r2SCAN+rVV10 gives a neutral Ge-on-Mn antisite defect (GeMn) in wurtzite-stannite Cu₂MnGeS₄ (supercell of 32 atoms) a net spin moment of the cell of 15 μB and a largest spin moment on one atom of 4.284 μB.
GGA-PBEsol predicts that a Ge atom occupying a P lattice site (GeP) in orthorhombic Mg₂BiPO₆ in Cmcm (sublattice concentration 1/4) has a net spin moment of the cell of 1 μB and a largest spin moment on one atom of 0.426 μB.
r2SCAN+rVV10 gives a Mo atom occupying an Ag lattice site (MoAg) in cubic AgBC₄N₄ in P4̄3m (sublattice concentration 1/4) a net spin moment of the cell of 1 μB and a largest spin moment on one atom of 0.236 μB.
r2SCAN+rVV10 predicts that a Cd atom occupying a Ga lattice site (CdGa) in orthorhombic Zn₂GaNO₂ in Cmc2₁ (sublattice concentration 1/6) has a net spin moment of the cell of 1 μB and a largest spin moment on one atom of 0.315 μB.
SOGGA predicts that a neutral Br vacancy (site 2 of 2) in Cs4AuBr3 in Cmmm (32-atom cell) has a net spin moment of the cell of 1.004 μB and a largest spin moment on one atom of 0.009 μB.
r²SCAN predicts that a neutral vacant In site (VIn) (site 3 of 6) in trigonal In₆N₄PAs in P3m1 (supercell of 36 atoms) (remark: doubtful) has a net spin moment of the cell of 0.366 μB and a largest spin moment on one atom of 0.063 μB.
r2SCAN+rVV10 gives a neutral S-on-W antisite defect (SW) in trigonal WSnS₄ in P3̄m1 (supercell of 48 atoms) (remark: doubtful: the moment doesn't fit the electron count, so bands are partly filled on this k-mesh) a net spin moment of the cell of 1.067 μB and a largest spin moment on one atom of 0.146 μB.
HSE predicts that an Al atom occupying a Zn lattice site (AlZn) (site 1 of 2) in trigonal MgBeZn₂Te₄ in P3m1 (sublattice concentration 1/8) (remark: doubtful) has a net spin moment of the cell of 0.000 μB and a largest spin moment on one atom of 0.000 μB.